Calculated properties

Crystal & Symmetry & System & Functional & Result & experimental value \\
\hline
B1 YN & - & - & DFT-PBEsol & heat of formation -1.89 eV/atom & formation enthalpy -71.5 kcal/mol (fcc, 298 K) \\
Pd2Pb2SeS & P21 & 4 + 4 superlattice & MACE-MPA-0 (machine-learned potential) & B0 59 GPa & - \\